DFT results

[hybrid DFT (HSE06)] Co2PtNi3 [R-3m], (0001) surface, 12.4 Å film (remark: doubtful: the cells may be in different spin or electronic states, so their differences needn't come from the stated change): spin polarization near the Fermi level = -21.48 %, maximum spin magnetic moment on a single atom = 2.216 Bohr magnetons
[hybrid DFT (HSE06)] trigonal Pd2In3 [P-3m1, #164], Fe-for-Pd substitution, 1 in 12: spin polarization near the Fermi level = 4.42 %, total spin moment per cell = 2.686 Bohr magnetons, maximum spin magnetic moment on a single atom = 2.995 Bohr magnetons
[DFT-PBEsol] tetragonal Mn4Co3Ni [P4/mmm, #123], (110) face, 8.0 Å film (remark: doubtful): spin polarization near the Fermi level = 32.72 %
[DFT (r2SCAN)] FePd6Au5 [Cmmm], (010) surface, 6.0 Å film: spin polarization near the Fermi level = -33.51 %, maximum spin magnetic moment on a single atom = 3.670 Bohr magnetons